elementary step SiHI* → SiI* + H* at the Ni/Si-terminated (111) surface of NiSi
functional: harmonic transition-state theory on r2SCAN+rVV10//rev-vdW-DF2
remark: the same calculation in rev-vdW-DF2 missed its lab check on barriers; the saddle has no imaginary mode on a rigid slab
200 °C forward rate constant, log10(k/s⁻¹): 7.0
300 °C forward rate constant, log10(k/s⁻¹): 8.0
400 °C forward rate constant, log10(k/s⁻¹): 8.6
lg(k$_{rev}$/s⁻¹) at 300 °C, site-normalised, unit coverages: -1.3

reaction NiCp(NO)* → Ni(Cp)* + NO* on Al/Ni-terminated NiAl(110)
functional: harmonic transition-state theory on rev-vdW-DF2
remark: this method missed its lab check on barriers
200 °C forward rate constant, log10(k/s⁻¹): 7.1
300 °C forward rate constant, log10(k/s⁻¹): 8.2
400 °C forward rate constant, log10(k/s⁻¹): 8.9
lg(k$_{rev}$/s⁻¹) at 300 °C, site-normalised, unit coverages: 7.9
log10 of the probability of reaction per surface impingement from the gas at 300 °C: 0.0

elementary step Ir(CH$_2$CHCH$_2$)* → Ir(CH$_2$CHCH)* + H* at the Al/Ir-terminated (110) surface of IrAl
functional: harmonic transition-state theory on rev-vdW-DF2
remark: this method missed its lab check on barriers
200 °C forward rate constant, log10(k/s⁻¹): 6.0
300 °C forward rate constant, log10(k/s⁻¹): 7.1
400 °C forward rate constant, log10(k/s⁻¹): 7.9
lg(k$_{rev}$/s⁻¹) at 300 °C, site-normalised, unit coverages: 5.2

the reaction NH3* → NH2* + H* on Mo(110) precovered with 2.7 N(CH3)2 per nm², 1.12 nm² cell
functional: harmonic transition-state theory on rev-vdW-DF2
remark: this method missed its lab check on clean surfaces' barriers
200 °C forward rate constant, log10(k/s⁻¹): 7.9
300 °C forward rate constant, log10(k/s⁻¹): 8.7
400 °C forward rate constant, log10(k/s⁻¹): 9.2
lg(k$_{rev}$/s⁻¹) at 300 °C, site-normalised, unit coverages: -1.1

reaction 2 NH* → NH2* + N* on Mo/N-terminated β-Mo2N(001)
functional: harmonic transition-state theory on RPBE//rev-vdW-DF2
remark: a much lower path may exist
log10 of the forward reaction rate per site in s⁻¹ at unit coverages and 200 °C: -8.3
log10 of the forward reaction rate per site in s⁻¹ at unit coverages and 300 °C: -4.6
log10 of the forward reaction rate per site in s⁻¹ at unit coverages and 400 °C: -2.0
lg(k$_{rev}$/s⁻¹) at 300 °C, site-normalised, unit coverages: -3.5

reaction Al(C2H5)(acac)* → Al(C2H5)* + acac* on Al-terminated RuAl(100), acac: acetylacetonate
functional: harmonic transition-state theory on optB88-vdW//rev-vdW-DF2
remark: the same calculation in rev-vdW-DF2 missed its lab check on barriers; only an estimate, as no saddle converged
200 °C forward rate constant, log10(k/s⁻¹): -8.6
300 °C forward rate constant, log10(k/s⁻¹): -4.3
400 °C forward rate constant, log10(k/s⁻¹): -1.2
lg(k$_{rev}$/s⁻¹) at 300 °C, site-normalised, unit coverages: 11.8

elementary step CH$_3$CH(CH$_2$)CH$_3$* → CH$_3$C(CH$_2$)CH$_3$* + H* at the Al/Rh-terminated (110) surface of RhAl
functional: harmonic transition-state theory on RPBE//rev-vdW-DF2
200 °C forward rate constant, log10(k/s⁻¹): 7.1
300 °C forward rate constant, log10(k/s⁻¹): 8.1
400 °C forward rate constant, log10(k/s⁻¹): 8.8
lg(k$_{rev}$/s⁻¹) at 300 °C, site-normalised, unit coverages: 5.9

I loss from SiBrI$_3$* to give SiBrI$_2$* and I* on the Si-terminated (210) facet of TiSi (axis convention b < c < a)
functional: harmonic transition-state theory on RPBE//rev-vdW-DF2
remark: an adsorbate has partly split; it probably has a faster way to split; further bonds break past the saddle
200 °C forward rate constant, log10(k/s⁻¹): 10.3
300 °C forward rate constant, log10(k/s⁻¹): 10.7
400 °C forward rate constant, log10(k/s⁻¹): 10.9